According to r²SCAN+SOC, Y4Rh3Pd (P4/mmm) has a density of electronic states g(E) within roughly 0.4 eV on either side of the Fermi level of 0.492 states/eV per atom.